DFT results

Q: What does LDA against the same mixture relaxed again give for ZrTaN (P4/nmm) (compare: mixture)?
A: The ΔE_LDA vs. competing-phase mixture is 28 meV atom⁻¹.

Q: What does r2SCAN+rVV10 give for the (110) KGe3Te4 surface (Cmmm, no. 65) (remark: perhaps lowered by a distortion)?
A: The surface energy σ is 0.20 J/m².

Q: What does r2SCAN meta-GGA give for Sr2Cs3Cl7 (I4/mmm, no. 139)?
A: The shear modulus is 9 GPa and the elastic modulus (E) is 23 GPa.

Task: estimate the r2SCAN meta-GGA result for Li2Ba2HfS5 (C2/m).
Answer: calculated electronic band gap 1.50 eV